Computed values

1. AgNO3 (P21212), Cd atom occupying an Ag lattice site (Cd_Ag), 1-in-8 replacement: PBEsol substitution energy -0.34 eV
2. MgSn4Se5 (C2/m), I substituting for Se (site 2 of 3), 1 in 15: r²SCAN-L (remark: doubtful: it includes the strain energy of another functional's geometry) substitution energy 0.63 eV
3. Pb3Sn3SeTe5 (P2/m), Bi atom occupying a Pb lattice site (Bi_Pb) (next to 6 Te), 1-in-6 replacement: optB86b-vdW (remark: doubtful: it includes the strain energy of another functional's geometry) substitution energy 0.89 eV
4. Cr3MnGa2 (P4mm), Sn atom occupying a Ga lattice site (Sn_Ga) (next to 6 Cr, 4 Ga and 4 Mn), 1-in-8 replacement: LDA (remark: doubtful: it includes the strain energy of another functional's geometry) substitution energy 1.21 eV